crystal, symmetry, method, r²SCAN mean hole effective mass mh* [m_e], electron DOS mass [m_e], m*e along the lightest axis [m_e], electron effective mass in the heaviest direction [m_e], CB to CB+1 separation ΔE at the CBM k-point [eV], hole density-of-states effective mass [m_e]
tetragonal GaLaN2, I-42d, "a calculation of effective masses (r2SCAN on HSE06's structure, without spin-orbit coupling)", 1.64, 1.78, 0.55, 0.98, 1.08, 3.77
orthorhombic lead indium niobate, Amm2, "a calculation of effective masses (r2SCAN on HSE06's structure, without spin-orbit coupling)", 0.81, 1.05, 0.64, 1.65, 0.51, 0.88